Computed values

Within r2SCAN ΔSCF on HSE06 geometries, an O atom (bonded to 2 Al at 1.73 to 2.11 Å and 1 Hf at 2.00 Å; 3.4 Å from the defect's centre; 0.5 Å into the amorphous Al2O3 from the interface) at interstitial H (charge +1; 1.9 Å into the amorphous Al2O3 from the interface) in a stack of bilayer of a-HfO₂ on top of a-Al₂O₃ (remark: atoms' shifts narrowly missed their lab check; one small model of the interface) is found to have an O 1s CLS vs. mean BE inside defect-free a-Al₂O₃ of 0.26 eV.

Within r2SCAN ΔSCF on HSE06 geometries, an O atom (bonded to 3 Zn at 1.96 to 2.04 Å and 1 In at 2.14 Å; 2.9 Å from the defect's centre; 2.8 Å into the amorphous InGaZn4O7 from the interface) at an O vacancy with added N (charge 0; spin moment 1 μB; 2.2 Å into the amorphous InGaZn4O7 from the interface) in a stack of bilayer of a-Al₂O₃ on top of a-InGaZn₄O₇ (remark: atoms' shifts narrowly missed their lab check; one small model of the interface; the mean of any spin-split line) is found to have an O 1s chemical shift relative to the same atom in the absence of the defect of -0.04 eV.

An O atom (neighbours Ga at 2.01 Å (which has 4 O), In at 2.17 Å (5 O), In at 2.19 Å (6 O), In at 2.22 Å (5 O); 1.63 Å from the defect) at an O vacancy (charge +2; the missing O was bonded to 4 In; nearest metals In at 2.1 Å, In at 2.2 Å, In at 2.2 Å, In at 2.2 Å and Ga at 3.4 Å) in indium gallium oxide (amorphous, 1 In per 1 Ga) was studied in r2SCAN ΔSCF (remark: not checked against measurements; a learned potential made the glass; without the cell's charged background, about 0.2 eV higher per unit of positive charge), where its O 1s binding energy relative to the average for oxygen in the defect-free film equals 0.60 eV.

An O atom (of a hydroxyl; neighbours In at 2.22 Å (which has 6 O), In at 2.24 Å (5 O), In at 2.41 Å (4 O); H at 0.989 Å; 0.99 Å from the defect) at interstitial H (charge -1; as a hydroxyl; nearest metals Ga at 2.4 Å, In at 2.5 Å, In at 2.6 Å, In at 2.6 Å and In at 2.9 Å) in indium gallium oxide (amorphous, 2 In per 1 Ga) was studied in r2SCAN ΔSCF (remark: a learned potential made the glass; it may ionize in a larger cell; metals trap two of the electrons, and in HSE06 such forms are almost never as stable as charge +1; without the cell's charged background, about 0.2 eV higher per unit of positive charge), where its O 1s binding energy relative to the average for oxygen in the defect-free film equals 1.06 eV.

An O atom (bonded to P, and to Cu of the surface) of intact adsorbed POCl3 on Cu(111) (clean surface) (adsorption density 1.14 nm⁻²) was studied in PBEsol ΔSCF on r2SCAN+rVV10 geometries (remark: not checked against measurements; at best metastable, as a reacted form is lower), where its O 1s BE shift (after adding the work function of the surface without adsorbates, reference: O attached to P in POCl₃ vapor) equals -1.16 eV.

Within HSE06 ΔSCF on r2SCAN+rVV10 geometries, an O atom (in C11H10Co2O5; bonded to C, and to Hf of the surface; one of 2 alike) of the adsorbed product of the step CCTBA → CO* + C11H10Co2O5* (CCTBA dissociates at its Co-C bond) on bare monoclinic HfO2(-111) (coverage 0.76 per nm²) (remark: not checked against measurements; the product may have lower forms; less sure, as electrons probably drifted into a level that the hole pulls down) is found to have a core-level O 1s binding-energy shift (relative to O bonded to C in gaseous CCTBA) of -0.63 eV.

An O atom (bonded to 4 Hf at 2.05 to 2.30 Å; 2.5 Å from the defect's centre; 3.4 Å into the amorphous HfO2 from the interface) at an O vacancy (charge +2; 2.7 Å into the amorphous HfO2 from the interface) in a stack of HfO2 on Si(001) was studied in r2SCAN ΔSCF on HSE06 geometries (remark: atoms' shifts narrowly missed their lab check; one small model of the interface; includes a wider rearrangement of the stack; atoms move off their sites), where its O 1s chemical shift relative to the same atom in the absence of the defect equals 0.72 eV.

Within r2SCAN ΔSCF, an O atom (of a hydroxyl; neighbours Ga at 1.92 Å (which has 5 O), In at 2.08 Å (5 O); H at 0.980 Å; 0.98 Å from the defect) at interstitial H (charge +1; as a hydroxyl; nearest metals Zn at 2.3 Å, Ga at 2.5 Å, In at 2.6 Å, In at 3.4 Å and In at 3.4 Å) in amorphous phase of In-Ga-Zn-O with 4:1:1 cation stoichiometry (remark: a learned potential made the glass; includes a lasting rearrangement of the glass; without the cell's charged background, about 0.2 eV higher per unit of positive charge) is found to have an O 1s binding energy relative to the average for oxygen in the defect-free film of 1.61 eV.

An O atom (bonded to 1 Si at 1.61 Å and 1 Hf at 2.15 Å with an angle of 125°; 6.3 Å from the defect's centre; 0.7 Å into the amorphous SiO2 from the interface) at interstitial H (charge -1; 0.4 Å into the amorphous SiO2 from the interface) in a stack of Hf₀.₅Zr₀.₅O₂ (orthorhombic, (100) orientation) on SiO₂ (amorphous) was studied in HSE06 ΔSCF (remark: atoms' shifts narrowly missed their lab check; one small model of the interface; the alloy is an ordered stand-in; includes this model's interface dipole), where its chemical shift of the O 1s line relative to its mean in defect-free orthorhombic Hf₀.₅Zr₀.₅O₂ equals -0.52 eV.

Within HSE06 ΔSCF on r2SCAN+rVV10 geometries, an O atom (bonded to Ru, and to P of the surface; one of 2 alike) of intact adsorbed RuO4 on clean InP(110) surface (adsorption density 0.68 nm⁻²) (remark: not checked against measurements; partly dissociated, with a bond stretched by over 18%; at best metastable, as a reacted form is lower) is found to have an O 1s XPS chemical shift referenced to the O atom bonded to Ru in the free RuO₄ molecule of -4.45 eV.

An O atom (neighbours Ga at 1.82 Å (which has 4 O), Ga at 1.86 Å (4 O), Ga at 2.03 Å (4 O); 2.49 Å from the defect) at an O vacancy holding two H (charge 0; as two H on metals; the missing O was bonded to 1 In, 2 Ga and 1 Zn; nearest metals Ga at 2.0 Å, Ga at 2.2 Å, In at 2.3 Å, Zn at 2.8 Å and Ga at 3.4 Å) in amorphous phase of In-Ga-Zn-O with 2:3:1 cation stoichiometry was studied in HSE06 ΔSCF on r2SCAN geometries (remark: not checked against measurements; a learned potential made the glass), where its O 1s binding energy relative to the average for oxygen in the defect-free film equals 0.30 eV.

An O atom (bonded to 1 Ga at 1.88 Å, 2 Zn at 1.97 to 2.02 Å and 1 Hf at 2.30 Å; 2.6 Å from the defect's centre; 0.8 Å into the amorphous InGaZn4O7 from the interface) at an O vacancy with added F (charge +1; 1.8 Å into the amorphous HfO2 from the interface) in a stack of bilayer of a-HfO₂ on top of a-InGaZn₄O₇ was studied in r2SCAN ΔSCF on HSE06 geometries (remark: atoms' shifts narrowly missed their lab check; one small model of the interface), where its O 1s chemical shift relative to the same atom in the absence of the defect equals 0.31 eV.